Computed values

bare W(110) surface, C atom (in C4F3; bonded to F and C, and to 3 W of the surface) of reacted hexafluorobutadiene (split into 3 × F (on W) and C4F3 (on W)), coverage 0.88 per nm²; r2SCAN ΔSCF on r2SCAN+rVV10 geometries (remark: not checked against measurements; other products may be lower); core-level C 1s binding-energy shift (relative to C bonded to 2 F and C in gaseous C4F6, after adding the adsorbate-free surface's work function) -5.51 eV; initial-state part of the C 1s shift (relative to C bonded to 2 F and C in gaseous C4F6, after adding the adsorbate-free surface's work function) -1.78 eV; final-state (screening) part of the C 1s shift (relative to C bonded to 2 F and C in gaseous C4F6, after adding the adsorbate-free surface's work function) -3.73 eV